First-principles data

r2SCAN run on interstitial B at the Σ11 (113)[1-10] symmetric tilt grain boundary in L12 Al3Sc, most stable interstitial site, one solute atom per 1.11 nm² (remark: not checked against measurements) finished: segregation energy, E_seg, with the solute at an interstitial site in bulk Al3Sc as reference (negative for attraction) = -1.52 eV